{"compound": "second transition state in the aqueous cleavage of the Si-Si bond of SiH(SiH3)(OH)-SiH3 (a cluster model of silicon) by HF2⁻", "system": "3 further explicit waters, etchant at 1 mol/L, associative path; at this point: Si-Si breaks", "method": "B3LYP-D4/C-PCM", "d(Si–Si) for the bond to the leaving group [Å]": 3.076, "magnitude of the imaginary vibrational frequency [cm^-1]": 62}
{"compound": "ScCuSi", "space_group": "Pnma", "system": "at the r2SCAN equilibrium geometry, lattice constants ordered b < a < c", "method": "HSE06 + Boltzmann transport with a constant mean free path", "remark": "the same calculation in r2SCAN missed its lab check", "apparent carrier concentration from the magnitude of the mean Hall coefficient at 295 K [×10²² cm⁻³]": 0.704, "295 K Hall mobility per nm of MFP [cm² V⁻¹ s⁻¹]": 1.96}
{"compound": "HfO2", "space_group": "P21/c", "system": "cleavage on the (-111) plane, baddeleyite structure, axes a < b < c, β = 100°, cut between atomic planes 0.67 Å apart, with O outermost on both sides", "method": "r2SCAN", "normal traction T_n at rigid opening δ = 1.05 Å [GPa]": 15.7, "normal traction T_n at rigid opening δ = 1.4 Å [GPa]": 9.72, "normal traction T_n at rigid opening δ = 1.9 Å [GPa]": 4.78, "normal traction T_n at rigid opening δ = 2.6 Å [GPa]": 1.83, "normal traction T_n at rigid opening δ = 3.6 Å [GPa]": 0.51}
{"compound": "Si2N2O", "space_group": "Cmc21", "system": "Ge_Si, charge -1, spin 1/2, about C1 symmetry, nucleus: O with 1 Si at 1.61 Å and 1 Ge at 1.89 Å, 1.89 Å from the atom with the most spin", "method": "HSE06", "remark": "this charge is never the stable one", "¹⁷O principal hyperfine coupling constant (smallest in magnitude) [MHz]": -125, "oxygen-17 hyperfine interaction tensor eigenvalue with the middle absolute value [MHz]": -127, "¹⁷O A-tensor eigenvalue of largest magnitude [MHz]": -214, "core spin-polarisation contribution to A_iso(¹⁷O) [MHz]": 22.3}
{"compound": "(501)[010] symmetric tilt grain boundary in WSi2 with the C11b structure", "method": "r2SCAN", "distance from the centre of the largest interstitial void to the nearest atomic nucleus [Å]": 2.44}
{"compound": "thermal ALD of Ir on Ir(111) from Ir(CH2CHCHCH2)Cp, then O2, then NH3", "system": "doses: 10 Pa for 2 s then 100 Pa for 10 s then 100 Pa for 10 s, with 5 s purges", "method": "a mean-field microkinetic model on rev-vdW-DF2 (worse than guessing on published processes)", "remark": "this model missed its lab check; the model has no sink for the precursor's carbon, so any that stays limits growth; rests on which adsorbates are assumed to crowd each other; the precursor may go on decomposing, so the real window may end far lower; the film may be impure", "lower limit of the ALD temperature window (scanned from 50 to 400 °C) [°C]": 225}
{"compound": "dissociative ionization of gaseous ScCl3(CO) by electron impact to give ScCl3 + CO⁺ + 2 e⁻", "method": "ωB97M-V//ωB97X-D3(BJ)", "remark": "not checked against measurements", "reaction threshold energy from thermochemistry at 0 K [eV]": 14.85}
{"compound": "LuAlB4", "space_group": "Pbam", "system": "r²SCAN meta-GGA geometry, axes labelled b, a, c from longest to shortest", "method": "r²SCAN + spin-orbit coupling", "Sharvin conductance per unit area through the (111) plane [×10¹⁵ S/m²]": 0.409}